Simulation summary

With DD-r2SCAN, we obtain for a vacancy of O next to a vacancy of O in β-Ga2O3 (C2/m) (on the O site with 3 Ga neighbours at a mean 1.91 Å and the O site with 4 Ga neighbours at a mean 2.01 Å, net spin 1 μB at charge +3 and 0 μB at charge +2, in a metastable form at charge +2) (remark: one charge is never the lowest (negative U); the pair isn't bound at some charges; the host also self-traps holes; such barriers missed their lab check, and real ones can be far lower) a classical capture barrier from the configuration-coordinate curves (hole capture at charge +2) of 0.34 eV and a Marcus capture barrier (hole capture at charge +2) of 0.20 eV.
With HISS, we obtain for a regular Si-O bond near the interface of nitrided SiO2 on 4H-SiC(11-20) (0.7 Å into the amorphous SiO2 from interface 1, total charge 0, reaction: Si-O + H2 → Si-H + H-O) (remark: one path at one site in one model; not checked against measurements) a forward barrier of 2.62 eV, a reverse barrier of 0.73 eV and a reaction energy (final less initial state) of 1.88 eV.
With LAK on r2SCAN geometries, we obtain for an O atom (bonded to 2 In and 1 Ga; 3.60 Å from the defect) at interstitial H (charge +1; as a hydroxyl; nearest metals Zn at 2.2 Å, In at 2.5 Å, In at 2.6 Å, In at 2.7 Å and In at 2.9 Å) in a-InGaZnO (In:Ga:Zn = 10:1:1) (remark: such values missed their lab check; a learned potential made the glass) a quadrupole coupling C_Q of ¹⁷O of 3.83 MHz.
Calculations on Si(CH3)3-OSi(OH)3 (a model compound for silanized oxides or low-k films) undergoing Si–O cleavage by HF2⁻ in aqueous medium (3 additional explicit H₂O, etchant at 1 mol L⁻¹, associative reaction path) with DLPNO-CCSD(T)/CBS//B3LYP-D4 plus ωB97M-V/SMD solvation (remark: this method missed its lab check) yield a Gibbs energy of the reactant complex relative to the separated reactants (25 °C) of 14.4 kJ/mol, a Gibbs energy of the intermediate relative to the separated reactants (adduct, 25 °C) of 93.0 kJ/mol and a Gibbs energy of the product complex relative to the separated reactants (25 °C) of 17.8 kJ/mol.
Calculations on an O atom (bonded to 3 In and 1 Ga; 2.95 Å from the defect) at interstitial H (charge -1; as H on metal; nearest metals In at 1.8 Å, In at 2.2 Å, Ga at 2.6 Å, In at 2.8 Å and In at 3.4 Å) in a-InGaZnO (In:Ga:Zn = 3:1:1) with LAK on r2SCAN geometries (remark: such values missed their lab check; a learned potential made the glass; usually not the lowest form at this charge; includes a lasting rearrangement of the glass) yield a quadrupole coupling C_Q of ¹⁷O of 3.07 MHz.
Calculations on Cl⁺ fragment ion production via e⁻ + Ti(SiCl3)Cl3 → Ti(SiCl3)Cl2 + Cl⁺ + 2e⁻ in the gas phase with ωB97M-V//ωB97X-D3(BJ) (remark: not checked against measurements) yield a thermochemical threshold energy at 0 K of 16.56 eV.
Calculations on a surface Si atom (bonded to 3 Co and 3 Si, and to Al of the adsorbate; level with the adsorbate-free surface's top heavy atom) beside intact adsorbed AlEt3 on clean CoSi2(111) surface with Si–Co–Si trilayer termination (surface coverage 0.91 nm⁻²) with r2SCAN+rVV10 (remark: at best metastable, as a reacted form is lower) yield a shortest bond length Si-Co of 2.22 Å, a longest bond length Si-Co of 2.27 Å, a shortest bond length Si-Si of 2.56 Å, a longest bond length Si-Si of 2.59 Å and a bond length Si-Al (to the adsorbate) of 2.56 Å.
With RPBE, we obtain for a Si3≡Si• dangling bond near the HfO2/Si(001) interface (0.7 Å into the Si from interface 2, the lower (001) face of Si against HfO2, total charge 0, reaction: Si• + H2O → Si-OH + H) (remark: one path at one site in one model; the released atom ends up bonded, not free; an end point may not be fully relaxed; more than one step, with one saddle converged; the path dips below its end; not checked against measurements) a reverse barrier of 0.46 eV.